Relaxed structures from a DFT study of a neutral Al atom on In's site in clean InP(110)

They can include metastable forms and reference structures, such as a clean host or a free molecule. Learned potentials proposed many of the starting structures, and made any amorphous part.

A slab (AlH12In53P54), relaxed in r2SCAN+rVV10 with the first 24 atoms held:
120
Lattice="12.4857 0 0 0 11.7716 0 0 0 30" pbc="T T F"
H 0 1.01 6
H 4.162 1.01 6
H 8.324 1.01 6
H 0 6.896 6
H 4.162 6.896 6
H 8.324 6.896 6
H 2.081 3.589 6.261
H 6.243 3.589 6.261
H 10.405 3.589 6.261
H 2.081 9.475 6.261
H 6.243 9.475 6.261
H 10.405 9.475 6.261
In 0 0 7.429
In 4.162 0 7.429
In 8.324 0 7.429
P 2.081 4.414 7.429
P 6.243 4.414 7.429
P 10.405 4.414 7.429
In 0 5.886 7.429
In 4.162 5.886 7.429
In 8.324 5.886 7.429
P 2.081 10.3 7.429
P 6.243 10.3 7.429
P 10.405 10.3 7.429
P 0 1.381 9.542
P 4.162 1.381 9.541
P 8.324 1.381 9.542
In 2.081 2.854 9.464
In 6.243 2.854 9.464
In 10.405 2.853 9.465
P 0 7.268 9.541
P 4.162 7.268 9.542
P 8.324 7.268 9.541
In 2.081 8.74 9.465
In 6.243 8.74 9.465
In 10.405 8.74 9.465
P 2.081 4.317 11.561
P 6.243 4.317 11.561
P 10.405 4.315 11.564
In -0.001 5.787 11.605
In 4.162 5.788 11.608
In 8.324 5.787 11.605
P 2.081 10.201 11.565
P 6.243 10.201 11.565
P 10.405 10.203 11.564
In 0 11.673 11.607
In 4.162 11.672 11.605
In 8.324 11.673 11.607
P 0.001 1.379 13.676
P 4.162 1.38 13.672
P 8.323 1.379 13.676
In 10.405 2.849 13.656
In 2.081 2.851 13.651
In 6.243 2.851 13.651
P -0.001 7.264 13.673
P 4.162 7.265 13.678
P 8.325 7.264 13.673
In 2.08 8.734 13.655
In 6.243 8.735 13.656
In 10.405 8.736 13.654
P 2.081 4.319 15.739
P 6.243 4.319 15.74
P 10.405 4.311 15.749
In 8.327 5.788 15.745
In 12.483 5.788 15.745
P 2.081 10.2 15.746
P 6.243 10.2 15.747
P 10.405 10.202 15.745
In 0 11.672 15.748
In 4.162 11.67 15.741
In 8.323 11.672 15.748
In 4.162 5.79 15.754
P 0.003 1.377 17.822
P 4.162 1.378 17.811
P 8.321 1.377 17.822
In 10.405 2.848 17.845
In 2.081 2.852 17.828
In 6.242 2.852 17.828
P 4.162 7.271 17.829
P 8.328 7.272 17.814
P 12.482 7.272 17.813
In 2.079 8.741 17.844
In 6.245 8.741 17.844
In 10.405 8.752 17.848
P 2.079 4.302 19.919
P 6.245 4.302 19.919
P 10.405 4.302 19.939
In -0.001 5.787 19.87
In 4.162 5.78 19.885
In 8.325 5.787 19.87
P 10.405 10.21 19.944
In 0.013 11.682 19.896
In 4.162 11.661 19.868
In 8.311 11.682 19.896
P 2.085 10.176 19.951
P 6.239 10.176 19.951
P 0.016 1.412 21.987
P 4.162 1.37 21.959
P 8.308 1.412 21.987
P 4.162 7.208 22.031
P 8.33 7.28 21.956
P 12.479 7.28 21.956
In 2.113 2.878 22.072
In 6.211 2.879 22.072
In 10.404 2.869 22.089
In 2.091 8.72 22.093
In 6.233 8.721 22.093
In 10.404 8.759 22.079
Al 4.162 5.405 23.519
In 0.034 5.396 23.629
In 8.291 5.396 23.629
In 0.007 11.274 23.634
In 4.162 11.261 23.635
In 8.317 11.274 23.634
P 2.231 4.283 24.209
P 6.093 4.283 24.209
P 10.405 4.176 24.298
P 2.082 10.027 24.3
P 6.243 10.027 24.301
P 10.405 10.045 24.296

A slab (AlH12In53P54), relaxed in r2SCAN+rVV10 with the first 24 atoms held:
120
Lattice="12.4857 0 0 0 11.7716 0 0 0 30" pbc="T T F"
H 0 1.01 6
H 4.162 1.01 6
H 8.324 1.01 6
H 0 6.896 6
H 4.162 6.896 6
H 8.324 6.896 6
H 2.081 3.589 6.261
H 6.243 3.589 6.261
H 10.405 3.589 6.261
H 2.081 9.475 6.261
H 6.243 9.475 6.261
H 10.405 9.475 6.261
In 0 0 7.429
In 4.162 0 7.429
In 8.324 0 7.429
P 2.081 4.414 7.429
P 6.243 4.414 7.429
P 10.405 4.414 7.429
In 0 5.886 7.429
In 4.162 5.886 7.429
In 8.324 5.886 7.429
P 2.081 10.3 7.429
P 6.243 10.3 7.429
P 10.405 10.3 7.429
P 0 1.384 9.54
P 4.162 1.384 9.54
P 8.324 1.382 9.541
In 2.081 2.856 9.467
In 6.243 2.855 9.465
In 10.404 2.854 9.464
P 0 7.268 9.542
P 4.162 7.267 9.542
P 8.324 7.269 9.541
In 2.081 8.74 9.465
In 6.242 8.74 9.465
In 10.405 8.74 9.465
P 2.08 4.317 11.569
P 6.244 4.318 11.563
P 10.404 4.318 11.563
In -0.001 5.788 11.606
In 4.162 5.787 11.606
In 8.324 5.79 11.607
P 2.082 10.204 11.563
P 6.242 10.204 11.564
P 10.406 10.204 11.564
In 0.001 11.675 11.603
In 4.163 11.676 11.603
In 8.324 11.674 11.605
P -0.001 1.383 13.671
P 4.163 1.384 13.671
P 8.324 1.377 13.675
In 2.081 2.853 13.663
In 6.246 2.853 13.655
In 10.403 2.852 13.654
P 0 7.266 13.675
P 4.161 7.267 13.675
P 8.324 7.27 13.673
In 2.08 8.737 13.653
In 6.241 8.738 13.656
In 10.406 8.738 13.656
P 6.246 4.325 15.741
P 10.402 4.324 15.741
In 0.001 5.791 15.749
In 4.162 5.792 15.747
P 2.081 10.203 15.743
P 6.239 10.199 15.749
P 10.409 10.199 15.749
In 0 11.676 15.74
In 4.161 11.675 15.739
In 8.324 11.668 15.745
P 2.081 4.319 15.757
In 8.325 5.801 15.751
P 4.164 1.391 17.802
P 8.324 1.387 17.808
P 12.484 1.391 17.803
In 6.245 2.863 17.833
In 10.403 2.863 17.833
P 0.009 7.258 17.829
P 4.153 7.258 17.829
P 8.324 7.288 17.821
In 2.082 8.743 17.838
In 2.082 2.86 17.856
In 6.229 8.745 17.853
In 10.418 8.745 17.852
P 6.246 4.321 19.925
P 10.402 4.321 19.925
In 0.02 5.773 19.892
In 4.141 5.774 19.893
In 8.324 5.81 19.883
P 2.081 10.193 19.932
P 6.23 10.209 19.943
P 10.418 10.208 19.944
In 0.015 11.698 19.873
In 4.148 11.698 19.873
In 8.325 11.676 19.866
P 2.081 4.236 20.012
P 8.324 1.411 21.941
P 0.111 1.483 21.922
P 4.052 1.483 21.922
Al 2.081 2.854 21.993
P 0.003 7.278 21.976
P 4.159 7.278 21.976
P 8.324 7.295 21.982
In 6.218 2.863 22.051
In 10.43 2.862 22.051
In 2.081 8.76 22.083
In 6.233 8.766 22.088
In 10.414 8.765 22.088
In 0.006 5.326 23.568
In 4.158 5.325 23.568
In 8.325 5.379 23.621
In 8.325 11.305 23.616
In 0.031 11.352 23.587
In 4.132 11.352 23.586
P 2.081 4.003 24.061
P 6.245 4.135 24.279
P 10.404 4.135 24.279
P 2.081 10.082 24.278
P 6.214 10.115 24.269
P 10.435 10.115 24.269

A slab (AlH12In53P54), relaxed in r2SCAN+rVV10 with the first 24 atoms held:
120
Lattice="12.4857 0 0 0 11.7716 0 0 0 30" pbc="T T F"
H 0 1.01 6
H 4.162 1.01 6
H 8.324 1.01 6
H 0 6.896 6
H 4.162 6.896 6
H 8.324 6.896 6
H 2.081 3.589 6.261
H 6.243 3.589 6.261
H 10.405 3.589 6.261
H 2.081 9.475 6.261
H 6.243 9.475 6.261
H 10.405 9.475 6.261
In 0 0 7.429
In 4.162 0 7.429
In 8.324 0 7.429
P 2.081 4.414 7.429
P 6.243 4.414 7.429
P 10.405 4.414 7.429
In 0 5.886 7.429
In 4.162 5.886 7.429
In 8.324 5.886 7.429
P 2.081 10.3 7.429
P 6.243 10.3 7.429
P 10.405 10.3 7.429
P 0.001 1.383 9.541
P 4.162 1.383 9.54
P 8.323 1.383 9.541
In 2.081 2.856 9.465
In 6.242 2.856 9.465
In 10.404 2.854 9.464
P -0.001 7.268 9.541
P 4.162 7.265 9.546
P 8.324 7.267 9.541
In 2.082 8.738 9.464
In 6.242 8.738 9.464
In 10.404 8.74 9.464
P 2.08 4.319 11.563
P 6.243 4.319 11.563
P 10.405 4.312 11.565
In 4.162 5.789 11.617
In 8.327 5.788 11.606
In 12.483 5.788 11.605
P 2.082 10.201 11.562
P 6.242 10.201 11.562
P 10.405 10.206 11.56
In 0.002 11.673 11.604
In 4.162 11.673 11.602
In 8.322 11.673 11.605
P 0.005 1.373 13.676
P 4.162 1.378 13.671
P 8.319 1.374 13.676
In 2.081 2.849 13.651
In 6.242 2.849 13.651
In 10.405 2.841 13.655
P 4.162 7.266 13.692
P 8.327 7.273 13.669
P 12.482 7.273 13.669
In 2.081 8.737 13.654
In 6.242 8.738 13.654
In 10.405 8.749 13.657
P 2.08 4.322 15.733
P 6.244 4.322 15.733
P 10.405 4.318 15.736
In 8.326 5.791 15.735
In 12.484 5.79 15.735
P 10.405 10.221 15.747
In 4.162 11.671 15.741
In 4.162 5.79 15.768
P 2.09 10.186 15.755
P 6.234 10.186 15.756
In 0.016 11.677 15.757
In 8.308 11.677 15.757
P 0.018 1.413 17.814
P 4.162 1.391 17.802
P 8.306 1.413 17.814
In 2.103 2.892 17.847
In 6.221 2.891 17.846
In 10.405 2.862 17.833
P 8.327 7.271 17.803
P 12.483 7.272 17.803
In 2.103 8.709 17.845
In 6.221 8.708 17.845
In 10.405 8.748 17.832
P 4.162 7.183 17.911
Al 4.162 5.793 19.845
P 10.405 4.314 19.927
P 2.199 4.403 19.913
P 6.125 4.403 19.912
In 0.025 5.788 19.86
In 8.299 5.788 19.86
P 2.082 10.195 19.913
P 6.243 10.196 19.912
P 10.405 10.206 19.921
In 0.005 11.686 19.859
In 4.162 11.679 19.858
In 8.32 11.685 19.859
P 4.162 7.198 21.785
P 0.02 1.419 21.94
P 4.162 1.396 21.947
P 8.303 1.419 21.939
P 8.328 7.275 21.949
P 12.481 7.275 21.949
In 2.102 2.904 22.036
In 6.221 2.904 22.036
In 2.102 8.713 22.023
In 6.222 8.714 22.022
In 10.404 2.867 22.069
In 10.404 8.755 22.059
In -0.001 5.389 23.618
In 4.163 5.396 23.561
In 8.326 5.389 23.618
In 0.022 11.273 23.583
In 4.162 11.261 23.591
In 8.303 11.274 23.583
P 2.092 10.003 24.24
P 6.232 10.003 24.24
P 2.091 4.167 24.272
P 6.234 4.167 24.272
P 10.405 4.153 24.289
P 10.405 10.071 24.258

A slab (AlH12In53P54), relaxed in r2SCAN+rVV10 with the first 24 atoms held:
120
Lattice="12.4857 0 0 0 11.7716 0 0 0 30" pbc="T T F"
H 0 1.01 6
H 4.162 1.01 6
H 8.324 1.01 6
H 0 6.896 6
H 4.162 6.896 6
H 8.324 6.896 6
H 2.081 3.589 6.261
H 6.243 3.589 6.261
H 10.405 3.589 6.261
H 2.081 9.475 6.261
H 6.243 9.475 6.261
H 10.405 9.475 6.261
In 0 0 7.429
In 4.162 0 7.429
In 8.324 0 7.429
P 2.081 4.414 7.429
P 6.243 4.414 7.429
P 10.405 4.414 7.429
In 0 5.886 7.429
In 4.162 5.886 7.429
In 8.324 5.886 7.429
P 2.081 10.3 7.429
P 6.243 10.3 7.429
P 10.405 10.3 7.429
P 0 1.384 9.54
P 4.162 1.384 9.541
P 8.324 1.378 9.543
In 2.081 2.858 9.474
In 6.245 2.854 9.464
In 10.402 2.854 9.464
P 0.001 7.267 9.541
P 4.16 7.267 9.541
P 8.324 7.271 9.538
In 2.081 8.739 9.463
In 6.241 8.739 9.464
In 10.406 8.74 9.464
P 2.081 4.315 11.584
P 6.246 4.324 11.558
P 10.402 4.324 11.558
In 0.001 5.788 11.605
In 4.16 5.787 11.605
In 8.324 5.8 11.607
P 2.081 10.201 11.561
P 6.237 10.197 11.566
P 10.41 10.197 11.566
In 0.002 11.673 11.602
In 4.161 11.673 11.602
In 8.324 11.663 11.605
In 6.245 2.852 13.643
In 10.403 2.852 13.643
P -0.001 1.385 13.664
P 4.163 1.386 13.664
P 8.324 1.381 13.663
In 2.081 2.852 13.684
P 0.01 7.249 13.685
P 4.152 7.249 13.685
P 8.324 7.286 13.674
In 2.081 8.734 13.651
In 6.226 8.74 13.665
In 10.421 8.74 13.665
P 6.245 4.319 15.73
P 10.403 4.319 15.73
In 8.324 5.793 15.732
P 2.081 10.21 15.733
P 6.225 10.232 15.742
P 10.422 10.231 15.742
In 8.324 11.68 15.736
P 2.081 4.233 15.849
In 0.021 5.756 15.751
In 4.141 5.757 15.751
In 0.021 11.71 15.754
In 4.141 11.71 15.754
P 8.324 1.4 17.797
P 0.117 1.48 17.795
P 4.045 1.48 17.795
Al 2.081 2.857 17.812
In 6.216 2.856 17.821
In 10.431 2.856 17.821
P 0.001 7.272 17.793
P 4.161 7.272 17.793
P 8.324 7.281 17.794
In 2.081 8.744 17.821
In 6.238 8.748 17.818
In 10.409 8.748 17.818
P 2.081 4.219 19.779
In 0.019 5.753 19.822
In 4.143 5.753 19.823
In 8.324 5.788 19.845
In 0.021 11.713 19.83
In 4.142 11.713 19.83
P 6.245 4.302 19.918
P 10.403 4.302 19.918
P 2.081 10.202 19.91
P 6.226 10.222 19.894
P 10.422 10.222 19.895
In 8.324 11.684 19.852
P 4.165 1.391 21.943
P 12.482 1.391 21.943
P 0.01 7.26 21.904
P 4.151 7.26 21.905
P 8.324 7.295 21.92
P 8.324 1.383 21.955
In 2.081 2.863 21.993
In 2.081 8.745 22.042
In 6.226 8.752 22.022
In 10.421 8.751 22.022
In 6.247 2.863 22.065
In 10.4 2.862 22.065
In 4.166 5.388 23.587
In 8.324 5.411 23.594
In 12.483 5.389 23.587
In 8.324 11.246 23.602
In 0.004 11.265 23.599
In 4.159 11.265 23.599
P 2.081 4.142 24.215
P 6.249 4.169 24.271
P 10.4 4.17 24.271
P 2.081 10.023 24.265
P 6.234 10.015 24.255
P 10.414 10.015 24.255

A slab (AlH12In53P54), relaxed in r2SCAN+rVV10 with the first 24 atoms held:
120
Lattice="12.4857 0 0 0 11.7716 0 0 0 30" pbc="T T F"
H 0 1.01 6
H 4.162 1.01 6
H 8.324 1.01 6
H 0 6.896 6
H 4.162 6.896 6
H 8.324 6.896 6
H 2.081 3.589 6.261
H 6.243 3.589 6.261
H 10.405 3.589 6.261
H 2.081 9.475 6.261
H 6.243 9.475 6.261
H 10.405 9.475 6.261
In 0 0 7.429
In 4.162 0 7.429
In 8.324 0 7.429
P 2.081 4.414 7.429
P 6.243 4.414 7.429
P 10.405 4.414 7.429
In 0 5.886 7.429
In 4.162 5.886 7.429
In 8.324 5.886 7.429
P 2.081 10.3 7.429
P 6.243 10.3 7.429
P 10.405 10.3 7.429
P 0.001 1.39 9.533
P 4.161 1.39 9.533
P 8.324 1.384 9.535
In 2.081 2.862 9.484
In 6.244 2.854 9.459
In 10.404 2.854 9.459
P 8.324 7.284 9.537
In 2.081 8.737 9.461
In 6.228 8.743 9.471
In 10.419 8.743 9.471
P 0.01 7.251 9.551
P 4.152 7.251 9.551
P 6.245 4.322 11.55
P 10.403 4.322 11.55
In 0.021 5.757 11.612
In 4.14 5.756 11.612
In 8.324 5.795 11.593
P 2.081 10.21 11.551
P 6.224 10.23 11.558
P 10.424 10.23 11.558
In 0.023 11.709 11.613
In 4.14 11.709 11.613
In 8.324 11.675 11.596
P 2.081 4.231 11.665
Al 2.081 2.853 13.63
In 6.217 2.851 13.634
In 10.431 2.851 13.634
In 2.081 8.739 13.634
In 6.237 8.744 13.632
In 10.41 8.744 13.632
P 8.324 1.395 13.653
P 0.117 1.477 13.651
P 4.045 1.478 13.651
P 0.001 7.269 13.652
P 4.161 7.269 13.652
P 8.324 7.281 13.653
P 2.081 4.234 15.59
P 6.245 4.319 15.72
P 10.403 4.319 15.72
In 0.021 5.756 15.694
In 4.141 5.757 15.693
In 8.324 5.794 15.715
P 2.081 10.212 15.716
P 6.225 10.233 15.704
P 10.423 10.233 15.704
In 0.021 11.712 15.694
In 4.14 11.712 15.693
In 8.324 11.68 15.715
P -0.001 1.39 17.783
P 4.163 1.39 17.782
P 8.324 1.385 17.787
In 2.081 2.859 17.761
In 6.245 2.859 17.812
In 10.402 2.859 17.812
P 0.01 7.254 17.759
P 4.152 7.253 17.759
P 8.324 7.289 17.773
In 2.081 8.74 17.802
In 6.226 8.745 17.786
In 10.421 8.745 17.786
In 0.001 5.791 19.832
In 4.161 5.791 19.833
In 8.324 5.803 19.834
In 0.001 11.672 19.836
In 4.161 11.672 19.836
In 8.324 11.663 19.837
P 2.081 4.305 19.865
P 6.246 4.313 19.903
P 10.401 4.313 19.904
P 2.081 10.187 19.9
P 6.238 10.183 19.893
P 10.41 10.183 19.894
P 4.163 1.391 21.923
P 8.324 1.383 21.927
P 12.484 1.39 21.923
P 0.001 7.273 21.926
P 4.161 7.273 21.927
P 8.324 7.278 21.933
In 2.081 2.864 22.015
In 6.246 2.863 22.042
In 10.401 2.862 22.042
In 2.081 8.748 22.046
In 6.24 8.749 22.042
In 10.407 8.748 22.043
In -0.001 5.381 23.59
In 4.164 5.381 23.59
In 8.325 5.386 23.596
In 0.002 11.276 23.594
In 4.161 11.276 23.594
In 8.324 11.27 23.598
P 2.081 4.14 24.239
P 6.244 4.147 24.262
P 10.405 4.147 24.262
P 2.081 10.039 24.262
P 6.24 10.037 24.26
P 10.408 10.037 24.26
